First-principles data

| crystal | symmetry | case | method | mean atomic volume [Å3/atom] |
|---|---|---|---|---|
| orthorhombic ordered GaP<sub>0.5</sub>As<sub>0.5</sub> | Pmc2<sub>1</sub>, #26 | - | GFN1-xTB (tight binding) | 23.2 |
| orthorhombic Co1 Ge1 Ni1 Si1 | Pmc2<sub>1</sub>, #26 | ε_[001] = -3%, uniaxial | GGA-PBEsol | 12.2 |